an O vacancy in amorphous InGaZnO4 (cooled at 3 K/ps), mean over samples | HSE06 + transition-state theory with r²SCAN prefactors (remark: a learned potential made the glass; not checked against measurements) | effective activation energy of defect diffusion, charge state +2, 100 to 400 °C: 1.59 eV